crystal; symmetry; case; method; remark; formation energy [eV]
MgO; Fm-3m; neutral O vacancy, 54-atom cell, Mg-rich; MACE-MPA-0 (machine-learned potential); -; 1.76
gamma-lithium metaborate; -; neutral H at an interstitial site (H_{i}), 32-atom cell, from the pure elements; DFT-PBEsol; -; 3.76
defect chalcopyrite CdGa2Te4; I-4; neutral Te-on-Ga antisite (site 2 of 2), 35-atom cell, from the pure elements; SevenNet-0 (machine-learned potential); -; 1.26
TiSiC2; P3m1; neutral Ti on the Si site (TiSi) (site 1 of 2), 32-atom cell, from the pure elements; DFT (LDA); doubtful: it includes the strain energy of another functional's geometry; 0.35
rock-salt SnTe; Fm-3m; neutral Li interstitial, 32-atom cell, Sn-rich; DFT-r2SCAN; doubtful; -0.48
Si3P4; I-43d; neutral vacant P site (VP), 28-atom cell, Si-rich; PBE+D3; doubtful: it includes the strain energy of another functional's geometry; 1.86
lead metagermanate; R3c; neutral Ge on the Pb site (GePb), 30-atom cell, from the pure elements; DFT-PBEsol; -; 0.95
heptascandium decachloride; C2/m; neutral H at an interstitial site (H_{i}), 51-atom cell, Cl-rich; DFT-r2SCAN; -; -1.22
Ti2N2FBr; -; neutral N vacancy (site 2 of 2) in a sheet, 24-atom cell, from the pure elements; SevenNet-0 (machine-learned potential); -; 2.40
Na2Ti2Sb2O; I4/mmm; neutral vacant Na site (VNa), 35-atom cell, from the pure elements; rSCAN; doubtful: it includes the strain energy of another functional's geometry; 1.00
PbCdSnTe3; P3m1; neutral Sn-on-Te antisite (next to 3 Pb and 3 Sn), 24-atom cell, from the pure elements; rSCAN; doubtful: it includes the strain energy of another functional's geometry; 1.72
AlGaP2; P-4m2; neutral Ga vacancy, 32-atom cell, from the pure elements; PET-OMat-S (machine-learned potential); -; 4.62